Calculated properties

monoclinic Y₃LaI₆ in Cm | HSE06 hybrid DFT | theoretical direct band gap: 1.02 eV
Gd2SnSe4 in Fdd2 | r2SCAN meta-GGA | theoretical direct band gap: 1.21 eV